| Crystal | Symmetry | System | Theory | Result |
|---|---|---|---|---|
| Li2InAl | No. 225 | in the Li2AgAl lattice | PBEsol | lowest Γ-point phonon frequency excluding acoustic modes (imaginary reported as negative) 182.1 1/cm |
| BaSr2Ge3O9 | P4/mmm | - | r²SCAN | a-axis lattice constant 3.847 Å; cell length c 11.54 Å; mass per unit volume 6.560 g/cm3; ⟨dNN⟩ 2.072 Å; shortest Ba nearest-neighbour distance 2.720 Å; maximum distance from Ba to its first-shell neighbors 2.784 Å |